Q: What does vdW-DF3-opt2 give for rhombohedral ZrTe2 (#166) (ε_[11-20] = -2.4%, uniaxial)?
A: The mean atomic volume is 30.6 Å³ per atom.

Q: What does PET-OMat-S (machine-learned potential) give for orthorhombic V3TiC4 (#25)?
A: The mean atomic volume is 11.9 Å³ per atom.